DFT results

## cubic strontium titanium trioxide [Pm-3m, #221]
GLLB-SC results
calculated energy band gap: 3.91 eV
experiment: band gap 3.25 eV (perovskite, indirect)